r2SCAN-D4/SMD//B3LYP-D4 run on Si–N bond-breaking reaction of Si(NH2)3-NHSiH3 (a cluster representing silicon nitride) with HF and H3PO4 in water, associative mechanism, not the lowest pathway located, 3 additional explicit waters, preformed etchant complex at 1 mol/L (remark: this method missed its lab check; the vibrations don't confirm a saddle; ωB97M-V's Si-N barriers are far below those from measured etch rates) finished: Gibbs free energy barrier at 25 °C (largest rise from the reactants or any preceding minimum) = 43.1 kJ mol⁻¹
PBE0-D3(BJ)/SMD//B3LYP-D4 run on aqueous Sc(OH)F(H2O)-NHSc(OH)2(H2O) + HCl reaction (Sc–N cleavage, ScN cluster model), explicit solvation by 3 extra waters, 1 molar etchant in preassociated form, bond from metal to entering group formed first (remark: this method missed its lab check; the metal has fewer neighbors than in many solids, so may react far more easily than its film; the metal may hold too few waters; ωB97M-V's barriers on metals are below measured ones; forms with a further bridge, which can be much lower, were left out) finished: Gibbs free energy barrier at 25 °C (largest rise from the reactants or any preceding minimum) = 47.2 kJ mol⁻¹, base-10 logarithm of the per-bond Eyring rate in s⁻¹ at 25 °C and a pre-associated etchant concentration of 1 mol L⁻¹ = 4.5
r2SCAN-D4/SMD//B3LYP-D4 run on the aqueous cleavage of the Si-O bond of Si(CH3)F2-OSiH3 (a cluster model of a low-k organosilicate) by water (helped by H3PO4), 3 further explicit waters, etchant at 1 mol/L, associative path (remark: this method missed its lab check) finished: Gibbs free energy barrier at 25 °C (largest rise from the reactants or any preceding minimum) = 54.1 kJ mol⁻¹, log10 of the per-bond transition state theory rate in s⁻¹ at 25 °C in 1 M etchant = 3.3
ωB97M-V/SMD//B3LYP-D4 run on aqueous Zn(OH)(H2O)2-SeH + HCl reaction (Zn–Se cleavage, ZnSe cluster model), explicit solvation by 3 extra waters, 1 molar etchant in preassociated form, bond from metal to entering group formed first (remark: this method missed its lab check; the metal has fewer neighbors than in many solids, so may react far more easily than its film; the metal may hold too few waters; ωB97M-V's barriers on metals are below measured ones) finished: Gibbs free energy barrier at 25 °C (largest rise from the reactants or any preceding minimum) = 56.0 kJ mol⁻¹, base-10 logarithm of the per-bond Eyring rate in s⁻¹ at 25 °C and a pre-associated etchant concentration of 1 mol L⁻¹ = 3.0